Simulation summary

formula	system	theory	remark	number of broken back bonds in the cell
rearranged configuration of clean monoclinic ZrO₂(001) after Cl-for-O substitution (2.8 O nm⁻², 2 Cl per O)	cell area 1.07 nm²	r2SCAN+rVV10	a rebuilt layer, which a real surface needn't reach	4
Ir(111)-(2×2)-O (0.25 ML O in fcc hollows) with 7.9 F per nm² adsorbed	cell area 1.02 nm²	r2SCAN+rVV10	a rebuilt layer, which a real surface needn't reach	4
rearranged hydroxylated hexagonal La₂O₃(0001) surface with OH groups, after substitution of Br for 7.5 OH per nm²	cell area 1.20 nm²	r2SCAN+rVV10	a rebuilt layer, which a real surface needn't reach	14
Br-substituted anatase TiO₂(001), with 5.5 O/nm² of the initially bare surface replaced by 2 Br per O	cell area 1.28 nm²	r2SCAN+rVV10	a rebuilt layer, which a real surface needn't reach; the starting surface has a lower form	3
initially bare rutile GeO2(110), after replacing 2.8 O per nm² by 2 Cl each	1.07 nm² cell	r2SCAN+rVV10	sensitive to the slab's thickness	0
OH/H-terminated Ge(100)-(2×1), one OH and one H per dimer with the OH all on one side of the row, with 0.8 OH per nm² replaced by F	cell area 1.28 nm²	r2SCAN+rVV10	-	0
H-terminated 4H-SiC(0001) (one H per top Si) with 9.2 H per nm² replaced by Cl	cell area 0.98 nm²	r2SCAN+rVV10	a rebuilt layer, which a real surface needn't reach; on the hexagonally stacked one of this polytype's two terraces	12
GaN(10-10) with 4.1 × 10¹⁴ OH cm⁻² replaced by F, starting from one OH per top Ga and one H per top N	cell area 0.99 nm²	r2SCAN+rVV10	-	0
initially clean Si(100)-p(2×2) with buckled dimers after adsorption of 8.5 I atoms per nm²	cell area 1.18 nm²	r2SCAN+rVV10	a rebuilt layer, which a real surface needn't reach	4
SrO-terminated tetragonal SrTiO₃(001), hydroxylated and reconstructed, with bridging OH (two Sr each) and lattice OH, plus 3.3 adsorbed HF per nm²	cell area 1.21 nm²	r2SCAN+rVV10	-	0
W(110) slab, initially bare, with S surface coverage of 7.1 atoms per square nanometre	cell area 0.85 nm²	r2SCAN+rVV10	-	0
Ag(111) slab, initially bare, with S surface coverage of 13.9 atoms per square nanometre	cell area 0.86 nm²	r2SCAN+rVV10	a rebuilt layer, which a real surface needn't reach	62
rearranged form of fluorinated α-Al2O3(1-102), with terminal F and bridging F, after replacing 3.3 O per nm² by 2 F each	cell area 1.22 nm²	r2SCAN+rVV10	a rebuilt layer, which a real surface needn't reach	11
Si₀.₅Ge₀.₅(100)-p(2×2) buckled dimers + 1.6 O/nm² (adsorbed on the bare surface)	cell area 1.23 nm²	r2SCAN+rVV10	a rebuilt layer, which a real surface needn't reach; one random arrangement of the alloy	2
O-covered InP(110) at a coverage of 16.3 O atoms/nm², starting from the clean surface	cell area 1.47 nm²	r2SCAN+rVV10	a rebuilt layer, which a real surface needn't reach	22
β-Si₃N₄(10-10) (4.5 NH₂/nm², 4.5 NH/nm²) after Br substitution of 0.8 NH₂/nm²	cell area 1.32 nm²	r2SCAN+rVV10	-	0
O-covered ZrN(100) at a coverage of 7.2 O atoms/nm², starting from the clean surface	cell area 0.84 nm²	r2SCAN+rVV10	a rebuilt layer, which a real surface needn't reach; the slab may be too thin	12